DFT results

We ran r2SCAN on P in dilute solid solution in La9Ru4In5 (I4/mmm, tetragonal) (remark: it replaces Ru) and found that its E_sol at the solubility limit is 0.80 eV and its relaxation volume ΔV_rel is 4.6 Å³ per solute atom.

We ran r2SCAN with HSE06 band edges on interstitial La in La2SiO5 (P21/c) (in the growth that favours it most) and found that its midgap formation energy is 1.60 eV.

We ran r2SCAN with HSE06 band edges on a N dopant on an O site (N_O) in Ba3SiO5 (I4/mcm, tetragonal) (Wyckoff 16l, x/a = 0.13, y/b = 0.63, z/c = 0.34) and found that its emission bandwidth at 300 K for electron capture by a center of charge 0 is 0.66 eV.

We ran r2SCAN on the (001) surface of Pd9Te4 (P21/c) (ending in Pd over Pd and Pd) and found that its displacement of surface palladium atoms away from the middle of the slab is -2.22 angstrom.

When the (31-1) surface plane of Mg2Ti3O8 (C2/m, monoclinic) (top layer O, then O and TiO, from the bulk band edges) is calculated with r2SCAN, the E_vac − E_VBM is 7.27 eV.

We ran HSE06 on a W dopant on a Li site (W_Li) in LiNbO3-type LiTaO3 and found that its emission FWHM at 300 K for hole capture in charge state +4 is 0.76 eV.

When Li on Sr's site in Sr9Cu2Zn4O14 (C2/m) (site 4i at 0.19 0 0.07) is calculated with r2SCAN with HSE06 band edges (remark: further charges may be stable), the unpaired-spin count for q = 0 is 1 and the unpaired-spin count for q = -1 is 0.00.

We ran r2SCAN with HSE06 band edges on a N dopant on an O site (N_O) in SnTe3O8 (Ia-3, cubic) (16c position, (x, y, z) = (0.17, 0.17, 0.17)) and found that its emission bandwidth at 300 K for electron capture by a center of charge 0 is 0.68 eV.